Task: estimate the Boltzmann equation in r2SCAN result for Na2Ga3N3H2 (R3m) (temperature: 300).
Answer: mean κ_lat at T = 300 K obtained by solving the phonon Boltzmann equation with r2SCAN force constants 22.22 W/(m K), lowest directional κL at 300 K (r2SCAN) 5.41 W/(m K), κph anisotropy (most conductive over least conductive direction) at T = 300 K in r2SCAN 5.7, mean relative phonon linewidth at 300 K (r2SCAN) 1.0 % and relative coherence contribution to the lattice thermal conductivity at 300 K (BTE, r2SCAN) 0.63 %